| compound | symmetry | theory | remark | total magnetic moment per atom [μB per atom] |
|---|---|---|---|---|
| Bi1 O4 Y1 | P2/c | DFT (r2SCAN) | - | 0.00 |
| Al3 Cu2 Er3 Ni1 | P-62m | DFT (r2SCAN) | 4f moments left out | 0.00 |
| Pb5ZrTi4O15 | Cmm2 | hybrid DFT (HSE06) | - | 0.00 |
| CaI2 | P-3m1 | r2SCAN+rVV10 | - | 0.00 |
| ordered Hf0.25Ti0.75N | Cmmm | DFT (r2SCAN) | - | 0.00 |
| MnVOF5·4H2O | P21 | r2SCAN+U+rVV10 | the magnetic order is undecided | 0.00 |
| Fe1 Ga1 Mn1 | Pnma | DFT (r2SCAN) | - | 1.91 |
| O56 Pt15 Ru1 Sc16 | R-3m | DFT (r2SCAN) | the magnetic order is undecided | 0.02 |
| Br4 Cl2 Ge1 K2 | I4/mmm | r2SCAN+rVV10 | - | 0.00 |
| Be1 Te2 Zn1 | P-4m2 | hybrid DFT (HSE06) | - | 0.00 |
| Cu1 La1 Rh1 | Pnma | revTPSS | - | 0.00 |
| Cl1 Pb2 Sb1 | R-3m | hybrid DFT (HSE06) | - | 0.00 |
| In1 La2 Ni2 | Pbam | DFT (r2SCAN) | - | 0.00 |
| Al3 Ca2 Cu7 | P2/m | DFT (r2SCAN) | - | 0.00 |
| Ge1 Sc2 | Pnma | r2SCAN+rVV10 | - | 0.00 |
| Cs1 Na1 S3 | Cmc21 | r2SCAN+rVV10 | - | 0.00 |
| Co2 Fe1 | P4/mmm | DFT (r2SCAN) | - | 2.21 |
| Ca4Fe9O17 | C2 | DFT (r2SCAN) | the magnetic order is undecided | 0.47 |
| F48 In1 Mo8 Y7 | R-3 | r2SCAN+U | the magnetic order is undecided | 0.00 |
| Ba1 Ge3 Rh1 | I4mm | DFT (r2SCAN) | - | 0.00 |
| Ac1 Al1 O3 | Pm-3m | DFT (r2SCAN) | - | 0.00 |
| Cu1 In1 S1 Te1 | Cc | HSE06+D3 | - | 0.00 |
| La1 Pd1 Si3 | I4mm | DFT (r2SCAN) | - | 0.00 |
| S1 Sb4 Te2 | R-3m | r2SCAN+D4 | - | 0.00 |
| pyrite-type CdO2 | - | hybrid DFT (HSE06) | - | 0.00 |
| B1 O3 Sb1 Sr3 | P63/mmc | DFT (r2SCAN) | - | 0.00 |
| Ba3 F32 La8 Sr1 | P1 | PBE0 | - | 0.00 |
| calcite-type SrCO3 | - | hybrid DFT (HSE06) | - | 0.00 |
| Cu1 Se3 Th1 Tl1 | Cmcm | DFT (r2SCAN) | - | 0.00 |
| Co1 Mo1 Ti4 | Cmmm | DFT (r2SCAN) | - | 0.53 |
| As4 S3 Se2 | C2/c | r2SCAN+D4 | - | 0.00 |
| ordered Ta0.375Nb0.625 | P4/mmm | DFT (PBEsol) | - | 0.00 |